Experiment gives unstrained HfO2 (monoclinic, P21/c) a band gap of 5.7 eV. Within OFR2, monoclinic hafnia (+3% [001] uniaxial strain) is found to have a calculated band-gap energy of 4.2 eV. As$_{4}$In$_{4}$SZn (No. 160) (cell parameters taken from ZnIn$_{4}$P$_{4}$S) was studied in HSE12s, where its calculated band-gap energy equals 0.9 eV. As measured, unstrained In2Ge2O7 (C2/m) has a band gap of 4.43 eV. thortveitite-type In2Ge2O7 (C2/m) (+1.2% shear strain between [100] and [010]) was studied in SCAN+rVV10, where its calculated band-gap energy equals 2.6 eV. Within GGA-PBEsol, ordered Si$_{0.125}$Ge$_{0.875}$ (No. 115) is found to have a calculated band-gap energy of 0.2 eV.